formula	symmetry	case	method	remark	result
FeRh4Zn2Sn	P4/mmm	-	MACE-MPA-0 (machine-learned potential)	-	lowest zone-center optical phonon frequency (negative if imaginary) 93.40 cm^-1
Lu9Al3SO2	P-3m1	-	SevenNet-l3i5 (machine-learned potential)	-	lowest zone-center optical phonon frequency (negative if imaginary) -50.12 cm^-1
LaSc3As4Se4	Pm	-	MACE-MPA-0 (machine-learned potential)	-	lowest zone-center optical phonon frequency (negative if imaginary) 70.78 cm^-1
Ga2GeTe4	I-4m2	-	PET-OMAD-S (machine-learned potential)	-	lowest zone-center optical phonon frequency (negative if imaginary) -66.81 cm^-1
VMn8	I4/mmm	-	PET-OMat-S (machine-learned potential)	-	lowest zone-center optical phonon frequency (negative if imaginary) -57.18 cm^-1
BaSrCd4O6	C2/m	-	PET-OMat-S (machine-learned potential)	-	lowest zone-center optical phonon frequency (negative if imaginary) 61.46 cm^-1
Yb2PdAuSb2	P-4m2	-	SevenNet-l3i5 (machine-learned potential)	-	lowest zone-center optical phonon frequency (negative if imaginary) 33.13 cm^-1
Ti6Co5Fe	Immm	-	MACE-MPA-0 (machine-learned potential)	-	lowest zone-center optical phonon frequency (negative if imaginary) 102.8 cm^-1
TiCu4Cd	F-43m	-	MACE-MPA-0 (machine-learned potential)	-	lowest zone-center optical phonon frequency (negative if imaginary) 75.98 cm^-1
TaMoCo5Rh	P4/mmm	-	MACE-MPA-0 (machine-learned potential)	-	lowest zone-center optical phonon frequency (negative if imaginary) 121.6 cm^-1
AgCuIn2S4	I-42m	-	PET-MAD-S 1.6 (machine-learned potential)	-	lowest zone-center optical phonon frequency (negative if imaginary) 44.91 cm^-1
Ba2GaTaO6	Fm-3m	-	PET-MAD-S 1.6 (machine-learned potential)	-	lowest zone-center optical phonon frequency (negative if imaginary) 137.4 cm^-1
Ti3Mo2Cu	P4/mmm	-	PET-OMat-S (machine-learned potential)	-	lowest zone-center optical phonon frequency (negative if imaginary) 49.66 cm^-1
CrIrGa	P3m1	-	DFT (PBEsol)	doubtful	lowest zone-center optical phonon frequency (negative if imaginary) 88.70 cm^-1
Ca3MnBi2O9	P-3m1	-	DFT (PBEsol)	-	lowest zone-center optical phonon frequency (negative if imaginary) -249.0 cm^-1
Zr2Co2Li	Immm	-	PET-OMat-S (machine-learned potential)	-	lowest zone-center optical phonon frequency (negative if imaginary) 133.6 cm^-1
MgSc2Fe	P4/mmm	biaxially strained by -1% in the (001) plane	SevenNet-0 (machine-learned potential)	-	lowest zone-center optical phonon frequency (negative if imaginary) 52.85 cm^-1
C9H5N	P-1	under an applied pressure of 0.5 GPa	rVV10	doubtful: the cell isn't fully relaxed	lowest zone-center optical phonon frequency (negative if imaginary) 29.30 cm^-1
CmCl3	P63/m	+3.6% shear deformation between [11-20] and [1-100]	DFT (PBEsol)	-	lowest zone-center optical phonon frequency (negative if imaginary) 65.05 cm^-1
Mg2La2Sb2O	I4/mmm	-	DFT (PBEsol)	-	lowest zone-center optical phonon frequency (negative if imaginary) 69.91 cm^-1
ZrNb5Ir2	P-4m2	-	SevenNet-l3i5 (machine-learned potential)	-	lowest zone-center optical phonon frequency (negative if imaginary) 58.36 cm^-1
Rb2CaCl2Br2	I4/mmm	-	r2SCAN meta-GGA	-	lowest zone-center optical phonon frequency (negative if imaginary) 40.39 cm^-1
KGaSe2	I-42d	-	PET-OMAD-S (machine-learned potential)	-	lowest zone-center optical phonon frequency (negative if imaginary) 42.72 cm^-1
Ca3PbSe4	P4/mmm	-	MACE-MPA-0 (machine-learned potential)	-	lowest zone-center optical phonon frequency (negative if imaginary) 38.23 cm^-1
ZrPo	P63/mmc	-	DFT (PBEsol)	-	lowest zone-center optical phonon frequency (negative if imaginary) 79.04 cm^-1
Sr2UMnO6	Fm-3m	-	SevenNet-l3i5 (machine-learned potential)	-	lowest zone-center optical phonon frequency (negative if imaginary) -173.4 cm^-1
KH2PO3S	Cm	+3% biaxial (001) strain at constant perpendicular cell length	DFT (PBEsol)	-	lowest zone-center optical phonon frequency (negative if imaginary) 63.98 cm^-1; mean high-frequency relative permittivity 2.705; zero-frequency electronic refractive index (directional average) 1.645
Pb4MgSeTe4	I4/mmm	-	SevenNet-l3i5 (machine-learned potential)	-	lowest zone-center optical phonon frequency (negative if imaginary) -150.6 cm^-1
Pt4In3Ga	I4/mmm	-	PET-OMAD-S (machine-learned potential)	-	lowest zone-center optical phonon frequency (negative if imaginary) 24.67 cm^-1
LiCa5Hg5Sn	Imm2	-	MACE-MPA-0 (machine-learned potential)	-	lowest zone-center optical phonon frequency (negative if imaginary) 28.41 cm^-1
Mn3FeHg2Al2	Fmmm	-	MACE-MPA-0 (machine-learned potential)	-	lowest zone-center optical phonon frequency (negative if imaginary) 67.84 cm^-1
CrFe5Zn2	I4/mmm	-	r2SCAN meta-GGA	doubtful: it relaxed to a cell whose proportions differ from the given one's by over 8%	lowest zone-center optical phonon frequency (negative if imaginary) 109.4 cm^-1